First-principles data

ordered Mg0.6Zn0.4Se0.4Te0.6 (No. 160), +3% biaxial strain in the (10-10) plane by DD-RSH-CAM => calculated electronic band gap 2.1 eV
Al6PSb5 (No. 25) by DFT (r2SCAN) => hole effective mass (harmonic mean over directions) 0.285 m0